An O atom (bonded to 1 In, 1 Ga and 2 Zn; 2.82 Å from the defect) at interstitial H (charge +1; as a hydroxyl; nearest metals Zn at 2.2 Å, Zn at 2.4 Å, Zn at 2.4 Å, Ga at 2.6 Å and Zn at 2.8 Å) in a-InGaZnO (In:Ga:Zn = 1:3:6) was studied in LAK on r2SCAN geometries (remark: such values missed their lab check; a learned potential made the glass; includes a lasting rearrangement of the glass), where its C_Q (e²qQ/h) of ¹⁷O equals 2.48 MHz.